Simulation summary

crystal, symmetry, system, theory, defect formation enthalpy ΔHf [eV]
orthorhombic Ni3CoSi8, "Fmmm, no. 69", "neutral Ni antisite on the Si site (NiSi), 24-atom cell, from the pure elements", SevenNet-0 (machine-learned potential), -0.77